Calculated properties

stepped 4H-SiC(000$\bar{1}$) surface with bilayer steps, H-terminated except at the reaction site, reaction SiH2(g) → SiH2* (addition to dangling bonds; the Si atom bridges the two sites) at two neighbouring atoms of a step's edge (bare Si and bare Si), 2.62 nm² surface cell by r2SCAN+rVV10 (remark: the saddle may be that of another motion) => zero-point correction to the activation barrier (from the adsorbed state) -0.01 eV
silanol-terminated SiO$_{2}$(101) in the α-cristobalite structure, α$_{OH}$ = 4.9 OH/nm² (single silanols only), reaction O-H* + CoCp2 → O-Co(C5H5)* + CpH (first ligand exchange), 1.63 nm² surface cell by r2SCAN+rVV10 => zero-point correction to the activation barrier (from the adsorbed state) -0.13 eV, zero-point correction to the transition-state energy (relative to the separated reactants) -0.12 eV, zero-point correction to the adsorption energy before reaction 0.01 eV
beta-Si$_{3}$N$_{4}$ (0001) surface, 6.0 NH$_{2}$/nm² + 6.0 NH/nm², reaction N-SiH3* + NH3 + NH3 → N-SiH2(NH2)* + H2 + NH3 (co-reactant's ligand exchange; following N-H* + SiH3(NiPr2) → N-SiH3* + HNiPr2; the grafted Si is bonded to one NH of the surface), 1.50 nm² surface cell by r2SCAN+rVV10 => zero-point correction to the activation barrier (from the adsorbed state) -0.01 eV, zero-point correction to the transition-state energy (relative to the separated reactants) 0.13 eV, zero-point correction to the co-adsorption energy of both molecules before reaction 0.13 eV, zero-point correction to the reaction energy (from the separated reactants to the separated products) -0.15 eV
otherwise clean Si(001)-2×1, reaction H* + H* → H2(g) (recombinative desorption) at facing atoms of two dimer rows (Ge-H and Ge-H), 2.36 nm² cell by r2SCAN+rVV10 (remark: a bare dimer is flat rather than buckled in some state) => zero-point correction to the activation barrier -0.15 eV
Si(100)-(2×1), with one Cl on each dimer atom, etch step (*Si)2(*SiCl)SiCl → the surface without it + SiCl2(g) (SiCl2 leaving, with its neighbour's Cl), 1.18 nm² cell by r2SCAN+rVV10 => zero-point correction to the activation barrier -0.11 eV
Rh(111) with 6.0 Cl/nm² on the terrace, etch step *RhCl + *Cl → RhCl2(g) (the Rh is an adatom, and takes Cl from the terrace), 0.99 nm² surface cell by r2SCAN+rVV10 (remark: other bonds change too; r2SCAN+rVV10's magnetism here may be an artefact) => zero-point correction to the activation barrier (from the start of the path) -0.02 eV
pristine amorphous InGaZnO$_{4}$, etch step *ZnBr + HBr(g) → *ZnBr-Br + H (on 1 O) (HBr splitting its H-Br bond; once the site has reacted with 1 HBr), at a site with one Zn that starts bonded to O at 1.95, O at 2.03, O at 2.04 and Br at 2.41 Å, 1.16 nm² cell by r2SCAN+rVV10 (remark: one patch of a glass that a learned potential made) => zero-point correction to the activation barrier (from the adsorbed state) -0.04 eV, zero-point correction to the transition-state energy (relative to the separated reactants) -0.01 eV, zero-point correction to the adsorption energy before reaction 0.04 eV, zero-point correction to the reaction energy (from the separated reactants to the product) 0.13 eV
W(110) with 3.5 F per nm² on its terrace, etch step *WF2 + *F → WF3(g) (the W is an adatom, and takes F from the terrace), 1.13 nm² cell by r2SCAN+rVV10 => zero-point correction to the activation barrier -0.02 eV
hydroxylated α-Al$_{2}$O$_{3}$(0001) surface (15.3 bridging OH nm⁻²), reaction O-H* + O-Hf(OH)3* → (O)2Hf(OH)2* + H2O (condensation; following O-H* + HfCl4 → O-HfCl3* + HCl and then O-HfCl3* + H2O → O-HfCl2(OH)* + HCl and then O-HfCl2(OH)* + H2O → O-HfCl(OH)2* + HCl and then O-HfCl(OH)2* + H2O → O-Hf(OH)3* + HCl; the grafted Hf is bonded to one O and two OH of the surface), 1.37 nm² surface cell by r2SCAN+rVV10 => zero-point correction to the activation barrier -0.11 eV, zero-point correction to the reaction energy (to the separated products) -0.10 eV
otherwise H-covered Ge(001)-2×1, reaction SbH3(g) → SbH2* + H* (dissociative adsorption) at the two atoms of one dimer (bare Ge and bare Ge), 2.56 nm² cell by r2SCAN+rVV10 => zero-point correction to the activation barrier (from the adsorbed state) -0.05 eV, zero-point correction to the transition-state energy (relative to the separated reactants) 0.00 eV, zero-point correction to the adsorption energy before reaction 0.05 eV, zero-point correction to the reaction energy (from the separated reactants to the product) 0.06 eV
clean Si(001)-2×1 with one As atom at the nearest top-layer site of the same type, not bonded to the site, reaction SiH2Cl2(g) → SiHCl2* + H* (dissociative adsorption) at the two atoms of one dimer (bare Si and bare Si), 2.36 nm² surface cell by r2SCAN+rVV10 => zero-point correction to the activation barrier (from the adsorbed state) -0.01 eV, zero-point correction to the transition-state energy (relative to the separated reactants) -0.01 eV, zero-point correction to the adsorption energy before reaction 0.00 eV, zero-point correction to the reaction energy (from the separated reactants to the product) 0.02 eV
GaN(0001) with co-adsorbed H on surrounding sites, reaction NH2* + H* → NH3(g) (recombinative desorption) at two neighbouring top atoms (In-NH2 and Ga-H), θ_H = 0.75 ML, cell area 1.05 nm² by r2SCAN+rVV10 (remark: the surface rearranged as it relaxed) => zero-point correction to the activation barrier -0.11 eV, zero-point correction to the reaction energy (to the separated products) -0.03 eV
Pt(111) with 3.7 Cl/nm² on the terrace, etch step *PtCl2 + *Cl → PtCl3(g) (the Pt is an adatom, and takes Cl from the terrace), 1.07 nm² surface cell by r2SCAN+rVV10 (remark: its electronic state is in doubt) => zero-point correction to the activation barrier -0.01 eV
Mo(110) with 0.9 O/nm² on the terrace, etch step *MoO + *O → MoO2(g) (the Mo is an adatom, and takes O from the terrace), 1.12 nm² surface cell by r2SCAN+rVV10 (remark: other bonds change too) => zero-point correction to the activation barrier -0.02 eV
fluorinated wz-ZnO(10$\bar{1}$0), 11.9 F nm⁻², ligand transfer F* + B(CH3)3 → CH3* + BF(CH3)2, which hands CH3 to a top Zn atom (originally bonded to 4 F and 1 O), 1.34 nm² surface cell by r2SCAN+rVV10 (remark: the surface is metastable, as it has a lower form) => zero-point correction to the activation barrier (from the adsorbed state) -0.03 eV, zero-point correction to the transition-state energy (relative to the separated reactants) -0.02 eV, zero-point correction to the adsorption energy before reaction 0.01 eV, zero-point correction to the reaction energy (from the separated reactants to the separated products) -0.03 eV
bare amorphous HfO2, etch step *OH + *OH → *O + H2O(g) (H2O forming from OH and a neighbouring OH; once the site has reacted with 2 HCl), 1.19 nm² cell by r2SCAN+rVV10 (remark: one patch of a glass that a learned potential made; the initial surface may have a lower form) => zero-point correction to the activation barrier -0.05 eV, zero-point correction to the reaction energy (to the separated products) -0.11 eV
hydroxylated monoclinic ZrO2(001), with 7.5 bridging OH per nm², reaction O-H* + Hf(NEtMe)4 → O-Hf(NEtMe)3* + HNEtMe (first ligand exchange), 1.07 nm² supercell by r2SCAN+rVV10 (remark: crowded by its periodic images) => zero-point correction to the activation barrier (from the adsorbed state) -0.08 eV, zero-point correction to the transition-state energy (relative to the separated reactants) -0.07 eV
H-covered AlN(0001), reaction GaCH3(g) + H* → GaH(CH3)* (insertion in a surface bond) at a surface Al atom, H on three top atoms in four, 1.00 nm² cell by r2SCAN+rVV10 (remark: the saddle may be that of another motion) => zero-point correction to the activation barrier (from the adsorbed state) -0.03 eV, zero-point correction to the transition-state energy (relative to the separated reactants) 0.08 eV
bare InAs(110), reaction Si (adatom) + In (top layer) → Si (top layer) + In (adatom) (an adatom's exchange into the top layer), 1.57 nm² surface cell by r2SCAN+rVV10 => zero-point correction to the activation barrier -0.01 eV, zero-point correction to the reaction energy 0.01 eV